## ordered Ga0.75Al0.25N [P3m1], C dopant on a N site (site 1 of 4), sublattice concentration 1/16
MACE-MPA-0 (machine-learned potential) results
substitutional energy: 2.9 eV